Crystal & Symmetry & Functional & Result \\
\hline
Y2Au6Al & P-3m1 & r²SCAN & average Bader volume of Y 15.2 Å^3; average Bader volume of Au 23.9 Å^3; average Bader volume of Al 6.4 Å^3 \\
Fe3S & #82 & r²SCAN & average Bader volume of Fe 11.1 Å^3; average Bader volume of S 15.7 Å^3 \\
Na3Mn2TiSe6 & #12 & r²SCAN & average Bader volume of Na 9.4 Å^3; average Bader volume of Mn 11.9 Å^3; average Bader volume of Ti 9.9 Å^3; average Bader volume of Se 33.0 Å^3 \\
Sc3FeIn3Ge2 & P-62m & r²SCAN & average Bader volume of Sc 12.5 Å^3; average Bader volume of Fe 17.7 Å^3; average Bader volume of In 22.3 Å^3; average Bader volume of Ge 27.3 Å^3 \\
Mg2Pt3Ge & #166 & r²SCAN & average Bader volume of Mg 6.2 Å^3; average Bader volume of Pt 24.3 Å^3; average Bader volume of Ge 14.2 Å^3 \\
CaPdAg & #74 & r²SCAN & average Bader volume of Ca 14.5 Å^3; average Bader volume of Pd 23.8 Å^3; average Bader volume of Ag 22.1 Å^3 \\
hexagonal W2N3 & - & r²SCAN+rVV10 & average Bader volume of W 10.7 Å^3; average Bader volume of N 11.4 Å^3 \\
BaNi4Bi12 & #204 & r²SCAN+rVV10 & average Bader volume of Ba 26.5 Å^3; average Bader volume of Ni 15.2 Å^3; average Bader volume of Bi 30.2 Å^3 \\
Y2NiPd3Al4 & #115 & r²SCAN & average Bader volume of Y 16.0 Å^3; average Bader volume of Ni 20.8 Å^3; average Bader volume of Pd 30.0 Å^3; average Bader volume of Al 9.2 Å^3 \\
Pt8GaSi2 & C2/m & r²SCAN & average Bader volume of Pt 19.4 Å^3; average Bader volume of Ga 9.4 Å^3; average Bader volume of Si 6.8 Å^3 \\
La5Sn3I & #193 & r²SCAN & average Bader volume of La 26.5 Å^3; average Bader volume of Sn 43.8 Å^3; average Bader volume of I 33.7 Å^3 \\
AuGa & Cmcm & r²SCAN & average Bader volume of Au 22.9 Å^3; average Bader volume of Ga 14.3 Å^3 \\